Q: What does PBE0-D3(BJ) give for the gas-phase reaction GeMe3(iPr-amd) → GeMe3 + iPr-amd (iPr-amd: N,N'-diisopropylacetamidinato)?
A: The closest Ge···N distance to the leaving ligand in the undissociated reactant is 1.900 Å, the longest Ge-N bond length to the leaving ligand in the reactant is 2.714 Å, the overall Wiberg-Mayer bond order between the leaving ligand and the rest of the complex is 0.81, the relaxed bond stiffness (inverse compliance) of the bond being cleaved is 255 N/m, the Q_Bader(L), L = leaving ligand, reactant geometry is -0.59 e and the vertical bond dissociation energy, electronic energy only is 366 kJ/mol.